Calculated properties

With SevenNet-l3i5 (machine-learned potential), we obtain for Ni_Rh in Sc4RhCo2Zn (R-3m) (substituted fraction x = 1/4) a substitution energy of 0.96 eV. Calculations on Ni_Cu in TiCu2Al (Fm-3m) (substituted fraction x = 1/16) with DFT (PBEsol) yield a substitution energy of -0.75 eV. With DFT-LDA, we obtain for Cd substituting for In (site 3 of 3) in Ba2Mg3In4Al (P-4m2) (1 in 16) (remark: doubtful: it includes the strain energy of another functional's geometry) a substitution energy of 0.35 eV. With DFT (PBEsol), we obtain for Rh_Co (site 1 of 2) in Co2NiCuAl4 (Pmm2) (substituted fraction x = 1/8) a substitution energy of -0.88 eV. Calculations on Zr_Y in Mg3Y3Ir2Zn (P31m) (substituted fraction x = 1/9) with DFT (PBEsol) yield a substitution energy of 0.38 eV. Calculations on Sc_Nb (8-fold site) in hexagonal Nb5Si3 (substituted fraction x = 1/20) with PET-OMat-S (machine-learned potential) yield a substitution energy of 0.02 eV. With HSE06 hybrid DFT, we obtain for Lu substituting for Mo (site 1 of 2) in MoN (P63/mmc) (1 in 16) a substitution energy of -1.96 eV. With r2SCAN meta-GGA, we obtain for Ge_Pt in 1T-PtTe2 (substituted fraction x = 1/9) a substitution energy of 1.34 eV. Calculations on Fe_Ni in BaNiGa2 (Cmcm) (substituted fraction x = 1/8) with PET-OMat-S (machine-learned potential) yield a substitution energy of 1.12 eV. Calculations on Na_Mg in MgO (Fm-3m) (substituted fraction x = 1/16) with DFT (PBEsol) yield a substitution energy of 4.65 eV. With r²SCAN+SOC, we obtain for Y_La in La2RuNi3 (R-3m) (substituted fraction x = 1/8) a substitution energy of -0.19 eV. With rVV10, we obtain for Ag substituting for Nb (site 3 of 3) in 4H-NbSe2 (P-6m2) (1 in 12) a substitution energy of 3.44 eV. Calculations on Zr substituting for Bi in MgBi2O6 (P42/mnm) (1 in 8) with vdW-DF2 (remark: doubtful: it includes the strain energy of another functional's geometry) yield a substitution energy of -8.10 eV. With r2SCAN meta-GGA, we obtain for Hf_Ti (site 1 of 5) in TiAl (P3m1) (substituted fraction x = 1/20) a substitution energy of 0.24 eV. With vdW-DF3-opt1, we obtain for Sb_Bi (next to 6 Te) in GeBi4STe6 (P-3m1) (substituted fraction x = 1/12) (remark: doubtful: it includes the strain energy of another functional's geometry) a substitution energy of 0.24 eV. With MS-B86bl, we obtain for Sb_Te in YAsTe (Pnma) (substituted fraction x = 1/8) (remark: doubtful: it includes the strain energy of another functional's geometry) a substitution energy of 1.40 eV. With DFT-LDA, we obtain for F_O in SrCu7O12 (Im-3) (substituted fraction x = 1/24) (remark: doubtful: it includes the strain energy of another functional's geometry) a substitution energy of -1.76 eV. With r2SCAN meta-GGA, we obtain for Cl_S (next to 2 As) in As2S5 (Fdd2) (substituted fraction x = 1/30) (remark: doubtful: it includes the strain energy of another functional's geometry) a substitution energy of 0.09 eV. With rVV10, we obtain for Pb_Tl in Tl2ZrBr6 (R-3) (substituted fraction x = 1/8) a substitution energy of 1.18 eV. Calculations on As_Sb in Sc3Sb2Te (C2/m) (substituted fraction x = 1/10) with r2SCAN meta-GGA yield a substitution energy of -0.86 eV. Calculations on Bi_Ge in SnPtGe (F-43m) (substituted fraction x = 1/8) with HSE06 hybrid DFT yield a substitution energy of 0.72 eV. Calculations on I_Te (next to 3 In, 2 Pb and 1 Th) in ThIn2PbTe4 (P2/m) (substituted fraction x = 1/16) with DFT (PBEsol) (remark: doubtful) yield a substitution energy of -0.04 eV. Calculations on Cl substituting for C in CV2 (P-3m1) (1 in 9) with PET-MAD-S 1.6 (machine-learned potential) yield a substitution energy of 2.49 eV. Calculations on Bi_Ca (12-fold site) in Ca2AsH (Cmcm) (substituted fraction x = 1/16) with r2SCAN meta-GGA yield a substitution energy of 3.23 eV. With PET-OMat-S (machine-learned potential), we obtain for Na_Hf in AlB2-type HfB2 (substituted fraction x = 1/8) a substitution energy of 4.35 eV. Calculations on In_Cm in CmO2 (Fm-3m) (substituted fraction x = 1/8) with DFT (PBEsol) yield a substitution energy of 5.73 eV. With rVV10, we obtain for As_Bi (next to 2 S and 4 Te) in Bi2Sb4STe8 (P1) (substituted fraction x = 1/4) a substitution energy of 0.68 eV. With HSE06 hybrid DFT, we obtain for Ta_Mo in H2MoO3Cl2 (Pmn2_1) (substituted fraction x = 1/4) (remark: doubtful: it includes the strain energy of another functional's geometry) a substitution energy of -0.88 eV. With PET-OMat-S (machine-learned potential), we obtain for Hf_Nb (site 1 of 2) in ZrNb2WN4 (P3m1) (substituted fraction x = 1/8) a substitution energy of -1.43 eV. With TM, we obtain for Sn_Ga in YPt6Ga (P4/mmm) (substituted fraction x = 1/4) (remark: doubtful: it includes the strain energy of another functional's geometry) a substitution energy of 0.01 eV. Calculations on Cu_Ni (next to 5 Ge, 3 Ni, 1 Pd and 1 Si) in Pd4Ni4Ge5Si3 (Pm) (substituted fraction x = 1/8) with BEEF-vdW (remark: doubtful: it includes the strain energy of another functional's geometry) yield a substitution energy of 0.98 eV. With PET-OMat-S (machine-learned potential), we obtain for S_Cl in a sheet of CaZnAsCl (substituted fraction x = 1/8) a substitution energy of 1.98 eV.